{"formula": "amorphous La₂Si₂O₇ network", "case": "reaction La-O + NH3 → La-NH2 + H-O of one molecule with one La-O bond, one representative 2.43 Å bond, the attacked lanthanum having 8 O neighbours and the leaving O having 1 Si and 2 La neighbours at 108° and 157° from the bond, at the transition state", "xc": "r²SCAN+rVV10", "remark": "a learned potential made the glass; other bonds change too; a higher saddle may lie on the way", "partial-Hessian imaginary frequency (remaining host atoms fixed) [cm-1]": 216, "La–O distance for the scissile bond (attacked to departing atom) [angstrom]": 3.68, "internuclear distance r between the attacked lanthanum and the nitrogen of the attacking molecule [angstrom]": 2.87, "N–H distance (N from the molecule, H the transferred atom) [angstrom]": 1.42, "r(leaving O···transferred H) [angstrom]": 1.12}
{"formula": "N on O's site in amorphous Ga-Zn oxide (Ga:Zn = 1:1)", "case": "at an O site originally bonded to Ga at 1.85 Å, Ga at 1.89 Å, Zn at 2.12 Å, Zn at 2.25 Å, Fermi level at the conduction band minimum, against ½N2 and ½O2", "xc": "HISS", "remark": "a learned potential made the glass; not checked against measurements, and a related check on crystals missed; a single hole may be bound too weakly; one site in one model", "formation energy of the defect in the 0 charge state [eV]": 4.90}
{"formula": "anatase cell of 16 TiO₂ units with 1 Pb and 2 Ta occupying Ti positions", "case": "relaxed to zero stress, lowest-energy configuration sampled, SG P1, axes as in ideal anatase, a ≤ b", "xc": "DFT-PBEsol", "remark": "not checked against measurements; includes local shifts around the defects", "average polar displacement of Ti along a [angstrom]": 0.018, "mean polar displacement Δ_Ti along b [angstrom]": 0.002, "average polar displacement of Ti along c [angstrom]": 0.002}
{"formula": "wurtzite-phase ZnO(101̄0) carrying 3.0 terminal OH/nm², 3.0 bridging OH/nm² and 3.0 H₂O/nm²", "case": "reaction O-H* + BCl3 → O-BCl2* + HCl (first ligand exchange), surface supercell of 1.34 nm²", "xc": "r²SCAN+rVV10", "remark": "not checked against measurements", "best-site reaction energy including product desorption, from separated reactants to separated products (best of the sites found) [eV]": -1.33}
{"formula": "α-quartz silicon dioxide", "case": "defect pair of substitutional F on the O site and substitutional Hf on the Si site, charge 0, spin 1/2, about C1 symmetry, nucleus: Hf with 3 O at 1.91 to 1.92 Å and 1 F at 1.99 Å, part of the defect, 2.94 Å from the atom with the most spin", "xc": "r²SCAN on HSE06 geometries", "remark": "this charge is never the stable one", "net spin within the atom's Voronoi cell [electrons]": 0.147}
{"formula": "Ag at the coincidence interface of Rh(111) with Ti-terminated TiN(111)", "case": "one solute atom per 1.00 nm², matched at 16:13 surface cells, rotated by 13.9°, TiN strained by -0.4% and -0.4%", "xc": "DFT-r2SCAN", "remark": "not checked against measurements; an idealized interface, with no sites tried inside the TiN; the conductor would break within itself first", "ΔE_seg^s, bulk Rh substitutional site → Rh fracture surface (negative if segregation is favored) [eV]": -1.14}
{"formula": "SiFN(CH₃)₂* dissociation into N(CH₃)₂* and SiF* on the Co/Si-terminated CoSi₂(110) surface", "xc": "r²SCAN+rVV10//rev-vdW-DF2", "remark": "the same calculation in rev-vdW-DF2 missed its lab check; the surface itself rearranges", "barrier height from the adsorbed reactant to the transition state [eV]": 0.53}
{"formula": "TaC (tantalum monocarbide)", "sg": "Fm3̄m", "case": "vacancy-assisted Pd migration, on the C sublattice, in a pair with one C vacancy", "xc": "DFT-r2SCAN", "palladium Bader net charge in the minimum-energy state [e]": -1.16, "magnetic moment of the palladium atom in the minimum-energy configuration [μ_B]": 0, "ground-state relaxation volume [Å^3]": 12.1, "minimum Pd-Ta distance in the ground state [angstrom]": 2.47, "minimum Pd-C distance in the ground state [angstrom]": 3.16}